Compound, Space group, System, Method, Remark, Result, observed
Sn4Se3Te5, -, two-dimensional crystal, DFT-LDA, doubtful, E_vac − E_F 5.7 eV, -
Ti5Cu3Ga2, P3m1, -, PET-OMat-S (machine-learned potential), without LO-TO splitting, highest optical phonon frequency at Γ 247 cm⁻¹, -
AlGaAs2, #156, -, GW (G0W0@r²SCAN), -, calculated smallest direct gap 1.809 eV, -
ZrSe3, #11, -, TASK, -, calculated smallest direct gap 1.360 eV, -
Sn2Mn2Y, #139, -, r²SCAN, not the ground state, "near-Fermi-level density of states (DOS, window half-width ≈ 0.2 eV) 0.375 states/eV per atom; spin polarization ratio near the Fermi energy -43.61 %; highest spin moment of any atom 3.958 Bohr magnetons", -
Ag2KPCl6, #146, (0001) in-plane biaxial strain of +3%, HSE, -, calculated smallest direct gap 3.916 eV; energy relative to the unstrained structure 1.193 meV per atom; mean in-plane stress σ_∥ (positive = tensile) 0.231 GPa, -
PtNb, #221, -, rSCAN, doubtful: it includes the strain energy of another functional's geometry, energy relative to the Pmma phase 377.1 meV per atom, -
SnS2, P-6m2, on the lattice of MoS2, DFT-LDA, -, reflectance at 589 nm 18.25 %; index of refraction at 589 nm 2.445; extinction coefficient at 589 nm 0.309; index of refraction at 193 nm 2.309; extinction coefficient at 193 nm 2.718, "unstrained SnS2 (P-3m1): refractive index = 2.85 (at 589 nm, middle principal value)"